Calculated properties

At the PBE level, ScAlN2 in R-3m shows a calculated direct band gap of 2.548 eV.
At the PBEsol level, MgCd2Te3 in P3m1 shows a volume of 33.9 Å3/atom.
At the PBE level, VSnTe4 in P2/m shows a magnetic moment per atom of 0.18 μ_B/atom.
According to PET-MAD-S 1.6 (machine-learned potential), In2TeS in Fmmm (remark: without LO-TO splitting) has a maximum zone-center phonon frequency (no LO-TO splitting) of 309 cm^-1.
Experimentally, unstrained BaTiO3 (P4mm) has a smallest direct gap of 3.05 eV (298 K, optical absorption). At the HSE06 level, tetragonal BaTiO3 in P4mm (+2% uniaxial strain along [100], other dimensions held) shows a calculated direct band gap of 3.712 eV.
When Cu (fcc, Fm-3m) is measured, the shear modulus is 48.3 GPa and the Young's modulus is 130 GPa (298 K). According to SevenNet-l3i5 (machine-learned potential), 4H-Cu in P63/mmc has a Voigt–Reuss–Hill shear modulus of 42.92 GPa, an aggregate Young's modulus Y (VRH) of 118.1 GPa, a single-crystal elastic constant C11 of 216.0 GPa, a single-crystal elastic constant C12 of 140.7 GPa, a single-crystal elastic constant C13 of 114.9 GPa and a single-crystal elastic constant C33 of 246.0 GPa.
At the r2SCAN level, W3GeSi5 in Cm (+1.5% uniaxial strain along [010]) shows a lattice parameter a of 12.04 Å, a lattice parameter b of 4.640 Å, a unit cell dimension c of 4.538 Å, a calculated density of 10.19 g/cm^3, an average distance from each atom to its closest neighbor of 2.585 Å and a minimum distance from W to its nearest neighbors of 2.588 Å.
When unstrained PbZrO3 (Pbam) is measured, the electronic permittivity is 4.8. According to PBE, lead zirconate in P4mm (-2.25% biaxial strain in the (001) plane) has an average high-frequency dielectric constant of 5.883.